[r2SCAN+rVV10] amorphous Na2Si2O5, one H2O molecule, at one cell's bottleneck, in a ring of 4 Na, 2 Si and 6 O atoms, centred 0.4 Å from the nearest atom of the undisturbed glass, closest contact H to O 1.60 Å (remark: not checked against measurements; a learned potential made the glass; bonds of the glass change; for the intact gas, which may also react with the glass; a lower path may be missing): permeation energy barrier ΔE_perm (top of the easiest pathway through the glass, with the free gas as zero) = 0.16 eV, migration barrier from the lowest-energy site to the highest saddle point on the most favorable path through the glass = 1.37 eV, change in the permeation barrier due to zero-point motion = 0.12 eV
[r²SCAN] O_i near the SiO2/Si0.75Ge0.25(001) interface, Si0.75Ge0.25 strained to Si, 2.5 Å into the Si0.75Ge0.25 from interface 1, bonded to 2 Si at charge 0 (remark: one site in one model; shallow levels aren't counted): lowest-energy charge state over the entire Si0.75Ge0.25 bandgap = 0.00 e
[HISS + one-dimensional multiphonon theory with HSE06 coupling] rutile GeO2 in P42/mnm, Tc on Ge's site, net spin 3 μB at charge 0 and 2 μB at charge -1 (remark: depends on where the coupling is taken; such values missed their lab check badly, and real capture can be far faster): electron trapping cross-section at 300 K, direct multiphonon mechanism, trap charge 0 before capture = 4.9e-17 cm²
[r²SCAN] amorphous indium-zinc oxide (1:1 In:Zn), In atom (bonded to 6 O; 3.84 Å from the defect) at an O vacancy with one H 2.2 Å away (charge -1; as H on metal; the missing O was bonded to 2 In and 1 Zn; the metals nearest to the vacant site are Zn at 1.7 Å, In at 1.7 Å, In at 1.9 Å, Zn at 3.1 Å and Zn at 3.5 Å) (remark: such values missed their lab check, which had only other elements; a learned potential made the glass; it may ionize in a larger cell; metals trap two of the electrons, and in HSE06 such forms are almost never as stable as charge +1): ¹¹⁵In C_Q = -191 MHz, asymmetry parameter of the nuclear quadrupole interaction = 0.80